DFT results

ordered Ga2Se0.5S0.5Te2 (Cm, #8)
functional: GLLB-SC
reciprocal of the direction-averaged inverse hole effective mass: 0.364 m₀

Ca5Bi2O2 (P4/mmm, #123)
functional: DFT (LDA)
reciprocal of the direction-averaged inverse hole effective mass: 0.161 m₀
G_VRH: 39.03 GPa
modulus of elasticity (Hill average): 97.41 GPa
elastic stiffness constant C11: 107.7 GPa
elastic stiffness constant C12: 62.90 GPa
elastic stiffness constant C13: 30.54 GPa

AuHgS (C2/m, #12)
functional: r²SCAN+rVV10
remark: doubtful
reciprocal of the direction-averaged inverse hole effective mass: 0.394 m₀

Li5CuO4 (P-1, #2)
functional: r²SCAN-L
remark: doubtful
reciprocal of the direction-averaged inverse hole effective mass: 2.519 m₀